Formula	Symmetry	Case	Functional	Volume [Å³/atom]
Ag2CdSnSTe3	#8	Cm chemical order, 67% hetero-pairs	HSE06	31.5